Simulation summary

| Crystal | Symmetry | Theory | Remark | Result |
|---|---|---|---|---|
| monoclinic AgPd6Ba2Ge | C2/m | r2SCAN | - | N(EF) 0.34 per eV per atom |
| trigonal BiCaKCl6 | P-31c | r²SCAN+rVV10 | - | electric field gradient Vzz at Cl 8.30 ×10²¹ V/m²; EFG asymmetry parameter η at the Cl site 0.50; magnitude of CQ(Cl) 16.4 MHz; highest Cl NQR frequency 8.53 MHz |
| orthorhombic OsGdB2 | Pnma | r2SCAN | - | shear modulus 131 GPa; elastic modulus 324 GPa; Poisson coefficient 0.24; density 12.1 g/cc; incompressibility K 209 GPa; elastic anisotropy (universal index) 0.14 |
| orthorhombic BeGeCl4 | Cmcm | r²SCAN+rVV10 shifted to the HSE06 gap | - | real part of the refractive index for E ∥ a at 589 nm 2.06; nb(589 nm) 1.94; nc(589 nm) 1.91 |
| orthorhombic Pt4HfScSi2 | Amm2 | r2SCAN | - | shortest Pt–Si distance 2.41 angstrom; shortest Hf–Si distance 2.75 angstrom; shortest Sc–Si distance 2.75 angstrom |
| trigonal In7ZnAg4 | P-3m1 | r2SCAN | - | occupation n_5p per In atom 2.1; normalized first moment of the occupied In 5p projected density of states about EF -3.54 eV |
| Pt5HgP | P4/mmm | r2SCAN | - | Pt 5d partial density of states at the Fermi level per eV per Pt atom 0.42; Hg 5d partial density of states at the Fermi level per eV per Hg atom 0.031; P 3p partial density of states at the Fermi level per eV per P atom 0.18 |
| orthorhombic MnOF | Imma | r²SCAN+SOC | - | MAE/V 2.47 MJ/m³; magnetic anisotropy energy (MAE) 0.58 meV per magnetic atom |
| triclinic C10H5ClO3 | P-1 | r²SCAN+rVV10 | - | energy above the convex hull 308 meV/atom; cohesive energy 5.42 eV per atom; density 1.74 g/cc |
| YCuS2 | R-3m | HSE06 | - | calculated minimum direct energy gap 3.63 eV; calculated Eg^SOC 2.90 eV |
| Sr2Ag4Sn3Ge | P-4m2 | r2SCAN | - | ε2^inter(0.5 eV) 67; ε2^inter(0.75 eV) 44; ε2^inter(1 eV) 28; ε2^inter(1.25 eV) 18; ε2^inter(1.5 eV) 10; ε2^inter(2 eV) 6.2 |
| monoclinic AgBaTeSe3 | P21/m | r²SCAN+rVV10 | - | shortest Te–Se distance 2.52 angstrom; shortest Ag–Se distance 2.75 angstrom; shortest Ba–Se distance 3.24 angstrom |
| tetragonal Ga2Rh3Ta | P4/mmm | r2SCAN | - | N(EF) 0.31 per eV per atom |
| monoclinic VNb3Mn2O12 | Pc | r²SCAN+U | - | spin splitting between the valence band edges 1.45 eV; opposite-spin conduction band edge above the CBM 0.26 eV |
| orthorhombic HfAsS | Immm | r2SCAN | - | E_f -1.34 eV per atom |
| triclinic K2Np3O14Se2 | P-1 | r²SCAN+U | - | energy above the convex hull 0.0 meV/atom; density 5.44 g/cc |
| trigonal Zn2Ni2Sr3As4 | P-3m1 | r2SCAN | - | C11 136 GPa; C12 47.2 GPa; C13 36.9 GPa; C33 107 GPa; C44 32.7 GPa; C14 -4.5 GPa |
| monoclinic Cu2K3RbAs2 | Pm | r²SCAN+rVV10 shifted to the HSE06 gap | - | calculated offset of the absorption onset above the band gap 0.39 eV; optical absorption edge at 10 μm⁻¹ (direct transitions only) 2.53 eV; direct optical absorption coefficient α at λ = 589 nm 0.50 per μm; theoretical maximum power conversion efficiency of a 0.5 μm thick solar cell from direct absorption 17.3 % |
| rhombohedral Ba8As4Br3Cl | R-3m | r²SCAN+SOC | - | spin-splitting energy ΔE (VB) 0.00 meV; k-linear spin-splitting coefficient of the valence band 0.00 eV Å; conduction-electron spin splitting 0.00 meV; conduction-band spin-splitting coefficient α 0.00 eV Å |
| Y6MnAs2 | P-62m | r²SCAN+rVV10 | - | site-projected magnetic moment of Mn -3.74 μ_B |
| orthorhombic Cd3TeSe2 | Fdd2 | r²SCAN+rVV10 shifted to the HSE06 gap | - | calculated offset of the absorption onset above the band gap 0.05 eV; optical absorption edge at 10 μm⁻¹ (direct transitions only) 2.86 eV; direct optical absorption coefficient α at λ = 589 nm 5.5 per μm; theoretical maximum power conversion efficiency of a 0.5 μm thick solar cell from direct absorption 30.5 % |
| tetragonal PtSrBaO4 | I4mm | r2SCAN | - | C11 282 GPa; C12 56.6 GPa; C13 61.6 GPa; C33 237 GPa; C44 45.1 GPa; C66 52.3 GPa |
| monoclinic RhCoTlSe3 | P21/m | r2SCAN | - | electric field gradient Vzz at Tl 5.87 ×10²¹ V/m²; EFG asymmetry parameter η at the Tl site 0.99; electric field gradient Vzz at Co -4.54 ×10²¹ V/m²; EFG asymmetry parameter η at the Co site 0.40; magnitude of CQ(Co) 46.1 MHz; highest Co NQR frequency 9.70 MHz |
| La2AuAl2 | C2/m | r2SCAN | - | unscreened intraband plasma energy 2.40 eV; smallest principal value of unscreened ħω_p 2.18 eV; lowest bulk plasmon energy 12.21 eV; quasi-static Q_LSPR (−ε1/ε2) at 633 nm 0.05; absorptance averaged over the solar spectrum in the opaque limit 42 %; visible light transmission (VLT) through a 10 nm film 24 % |
| monoclinic Co3Se4 | C2/m | HSE06 | - | calculated energy band gap 0.16 eV |
| tetragonal CuNi12Ge3 | P4/mmm | r2SCAN | metallic, and in good metals electrons carry most of the heat | Pugh's ductility index (B/G) 2.32; speed of sound (longitudinal) 5.96 km/s; transverse wave speed cT 3.12 km/s; average sound velocity 3.49 km/s; Debye temperature TD 467 K; amorphous limit of the lattice thermal conductivity 1.4 W/m·K |
| orthorhombic RhTa5 | Cmmm | r2SCAN | - | ratio of absorption cross-section to particle volume for a small sphere suspended in water at wavelengths of 400 to 700 nm 13 μm²/μm³; ratio of absorption cross-section to particle volume for a small sphere suspended in water at wavelengths of 700 to 1350 nm 3.4 μm²/μm³ |
| hexagonal PdScAs | P-62m | r2SCAN | - | ratio of absorption cross-section to particle volume for a small sphere suspended in water at wavelengths of 400 to 700 nm 13 μm²/μm³; ratio of absorption cross-section to particle volume for a small sphere suspended in water at wavelengths of 700 to 1350 nm 3.7 μm²/μm³ |
| orthorhombic BeIBr | Ima2 | r²SCAN+rVV10 shifted to the HSE06 gap | - | optical absorption edge at 1 μm⁻¹ (direct transitions only) 5.83 eV; calculated offset of the absorption onset above the band gap 0.32 eV; optical absorption edge at 10 μm⁻¹ (direct transitions only) 6.20 eV; direct optical absorption coefficient α at λ = 589 nm 0.00 per μm; theoretical maximum power conversion efficiency of a 0.5 μm thick solar cell from direct absorption 0.0 % |
| monoclinic In2Ni4Y2La | C2/m | r2SCAN | - | hyperbolic window width 0.00 eV; ⟨ε2^inter⟩ (800–2500 nm) 37 |
| orthorhombic C12H8CdN10S2 | Aea2 | r2SCAN | - | r2SCAN band gap without spin-orbit coupling 2.44 eV |
| tetragonal Fe4TiHf3 | P4/mmm | r2SCAN | - | optical reflectivity R at 450 nm 53 %; optical reflectivity R at 550 nm 52 %; optical reflectivity R at 633 nm 52 %; optical reflectivity R at 650 nm 52 % |